With HSE12, we obtain for Mg4RbCs3P4 (I4mm) (remark: doubtful: it includes the strain energy of another functional's geometry) a ΔE_mix vs. P4/nmm CsMgP and P4/nmm RbMgP of 2.631 meV atom⁻¹. With HSE12, we obtain for Mg2RbCsP2 (P4mm) (remark: doubtful: it includes the strain energy of another functional's geometry) a ΔE_mix vs. P4/nmm CsMgP and P4/nmm RbMgP of 3.776 meV atom⁻¹.